Q: What does PBE0-D3(BJ)/SMD//B3LYP-D4 give for the aqueous cleavage of the In-P bond of In(OH)2(H2O)-PH2 (a cluster model of InP) by OH⁻ (3 further explicit waters, etchant at 1 mol/L, an alternative to the lowest path found, hydrolysis) (remark: this method missed its lab check; the metal has fewer neighbors than in many solids, so may react far more easily than its film; the metal may hold too few waters; ωB97M-V's barriers on metals are below measured ones)?
A: The largest free energy barrier at 25 °C measured from the reactants or any preceding minimum is 114.8 kJ mol⁻¹.

Q: What does PBE0-D3(BJ)/SMD//B3LYP-D4 give for the aqueous cleavage of the Si-H bond of SiH-H on an edge of a ten-atom cage cut from silicon and capped with H, as on a (100) face (a cluster model of silicon) by HF (explicit solvation by 3 further H2O, 1 mol dm⁻³ etchant, by an associative mechanism) (remark: this method missed its lab check)?
A: The largest free energy barrier at 25 °C measured from the reactants or any preceding minimum is 77.2 kJ mol⁻¹ and the log10 of the Eyring rate constant per bond (s⁻¹) at 25 °C and 1 M etchant is -0.7.

Q: What does PBE0-D3(BJ)/SMD//B3LYP-D4 give for the rupture by the aqueous HF$_2$⁻ anion of the silicon-silicon bond in the Si(OSiH$_3$)$_2$(SiH$_3$)-SiH$_3$ cluster used to model silicon covered by its native oxide (explicit solvation by 3 further H2O, 1 mol dm⁻³ etchant, by an associative mechanism) (remark: this method missed its lab check; B3LYP-D4 and ωB97M-V disagree, so the saddle may be misplaced)?
A: The largest free energy barrier at 25 °C measured from the reactants or any preceding minimum is 66.9 kJ mol⁻¹ and the log10 of the Eyring rate constant per bond (s⁻¹) at 25 °C and 1 M etchant is 1.1.

Q: What does ωB97M-V/SMD//B3LYP-D4 give for the aqueous cleavage of the Si-O bond of SiF3-OSi(OH)3 (a cluster model of SiO2) by acid hydrolysis with H3O⁺ (3 further explicit waters, etchant at 1 mol/L, an alternative to the lowest path found, associative path) (remark: this method missed its lab check; probably too high, as the hydronium must stay beside the bond)?
A: The largest free energy barrier at 25 °C measured from the reactants or any preceding minimum is 75.3 kJ mol⁻¹.

Task: estimate the DLPNO-CCSD(T)/CBS//B3LYP-D4 plus ωB97M-V/SMD solvation result for the aqueous Si(OH)$_3$-OSi(OH)$_3$ + OH⁻ reaction (Si–O cleavage, SiO$_2$ cluster model) (1 further explicit water, etchant at 1 mol/L, associative path) (remark: this method missed its lab check; with so few waters the separated reactants lie too high, so the etchant seems too reactive).
Answer: largest free energy barrier at 25 °C measured from the reactants or any preceding minimum 55.0 kJ mol⁻¹ and log10 of the Eyring rate constant per bond (s⁻¹) at 25 °C and 1 M etchant 3.2

Task: estimate the LC-ωPBE-D3(BJ)/SMD//B3LYP-D4 result for the aqueous Ga–As oxidation reaction between H$_2$O$_2$ and the Ga(OH)$_2$(H$_2$O)–AsH$_2$ molecular cluster model of GaAs (3 extra explicit H2O, [etchant] = 1 M, multistep oxidation pathway) (remark: this method missed its lab check; B3LYP-D4 and ωB97M-V disagree, so the saddle may be misplaced; the metal has fewer neighbors than in many solids, so may react far more easily than its film; the metal may hold too few waters; ωB97M-V's barriers on metals are below measured ones).
Answer: largest free energy barrier at 25 °C measured from the reactants or any preceding minimum 135.3 kJ mol⁻¹ and log10 of the Eyring rate constant per bond (s⁻¹) at 25 °C and 1 M etchant -10.9

Task: estimate the ωB97M-V/SMD//B3LYP-D4 result for the NH$_3$-aided aqueous reaction of water with the GeO$_2$ model cluster Ge(OH)$_3$-OGe(OH)$_3$ that breaks the Ge–O bond (explicit solvation by 3 further H2O, 1 mol dm⁻³ etchant, by an associative mechanism) (remark: this method missed its lab check).
Answer: largest free energy barrier at 25 °C measured from the reactants or any preceding minimum 32.5 kJ mol⁻¹, log10 of the Eyring rate constant per bond (s⁻¹) at 25 °C and 1 M etchant 7.1 and dilute-limit log k at 25 °C (k = second-order Eyring rate constant per bond in M⁻¹ s⁻¹) 7.1

Task: estimate the ωB97M-V/SMD//B3LYP-D4 result for the aqueous cleavage of the B-O bond of B(OH)2-OSi(OH)3 (a cluster model of borosilicate glass) by HO2⁻ (keeping its O-O bond) (explicit solvation by 3 further H2O, 1 mol dm⁻³ etchant, by an associative mechanism) (remark: this method missed its lab check).
Answer: largest free energy barrier at 25 °C measured from the reactants or any preceding minimum 49.6 kJ mol⁻¹ and log10 of the Eyring rate constant per bond (s⁻¹) at 25 °C and 1 M etchant 4.1